DFT results

vdW-DF2 gives AlMe2Cl adsorbed on Ru(0001), with a quarter layer of O in hcp hollows (2×2) (molecular adsorbate, areal density 0.99 nm⁻²) (remark: not checked against measurements; counts from the monomer, though the vapour can be largely dimers) a ΔE_ads (negative means binding) of -1.75 eV.
rev-vdW-DF2 gives adsorbed NO on the Mo–Si-terminated t-MoSi₂(110) surface (t = tetragonal) (remark: this method missed its lab check; some starts fell apart, so it may be short-lived) a binding energy to the surface (negative if bound) of -3.18 eV and a reaction energy to form it from the gases NH₃, H₂O and H₂ of 1.03 eV.